DFT results

wolframite-type scandium tantalate, +1.5% uniaxial strain along [001]; SevenNet-l3i5 (machine-learned potential); volume 12.1 Å³ per atom
NaLiTaNbO6 [R3, #146], -0.5% uniaxial strain along [1-100]; PBE; electron effective mass 1.35 mₑ
MoSSe [P63mc, #186]; PBE+D3(BJ); ΔH_f -0.85 eV per atom
B2 CdAu; SCAN; calculated band gap 0.00 eV
AlB2-type titanium diboride [P6/mmm, #191]; PBEsol; calculated band gap 0.00 eV; vs experimental value: band gap 0 eV (a metal, no gap)
Cd4S3Se [R3m], -1% biaxial strain in the (0001) plane; PBE+D3(BJ); hole conductivity effective mass (directional harmonic mean) 0.307 mₑ
Ge3Si5 [Amm2], -0.8% uniaxial strain along [010]; Tersoff (force field); lowest optical phonon frequency at Γ (imaginary shown as negative) 123.7 cm^-1
MnSnTa2O8 [C2/m, #12], spins alternating (010) planes; HSE06; net spin moment 0.00 Bohr magnetons per atom
MnCoNi6 [C2/m, #12], +0.5% biaxial strain in the (001) plane; PBE; volume 11.2 Å³ per atom
LiMn3Fe4O12 [Im-3]; PBE+U; ΔH_f -1.71 eV per atom
Rb4KNaAu2O2 [P4/mmm], -4.5% biaxial strain in the (001) plane; PBEsol+D3; strain-induced change in total energy 22.60 meV atom⁻¹; average in-plane stress (tensile positive) -3.090 GPa
SnPtS2Se2 [Pm, #6], -1.2% uniaxial strain along [010]; MACE-MPA-0+D3(BJ) (machine-learned potential); volume 21.8 Å³ per atom